Simulation summary

compound & symmetry & system & theory & result & experiment \\
\hline
Pt3Al & Pm-3m & +1.6% biaxial strain in the (001) plane, other dimensions held & DFT-r2SCAN & density of states within about 0.2 eV of the Fermi level 0.685 states/eV per atom; mean Fermi velocity 3.879 10⁵ m/s; mean in-plane stress, positive in tension 7.989 GPa & - \\
MgCd$_{2}$Zn$_{2}$O$_{5}$ & R3m, rhombohedral & - & MACE-MPA-0 (machine-learned potential) & shear modulus (Hill average) 30.71 GPa; Young's modulus (Hill average) 83.89 GPa; elastic constant C11 152.6 GPa; elastic constant C12 73.90 GPa; elastic constant C13 73.43 GPa; elastic constant C33 196.4 GPa & - \\
beta-Si$_{3}$N$_{4}$ & P6$_{3}$/m, hexagonal & relaxed from P63/m & DFT-PBEsol & lattice constant a 7.625 Å; lattice constant c 2.910 Å; density 3.179 g/cm³; mean distance to the nearest neighbour 1.736 Å; shortest distance from Si to another atom 1.733 Å & a = 7.608, c = 2.911 Å (β), density 3.2 g/cm³ (β, whisker) \\
ordered WSe$_{1.5}$S$_{0.5}$ & - & two-dimensional crystal & DFT-PBEsol & hole mass (harmonic mean over directions) 0.447 m_e & - \\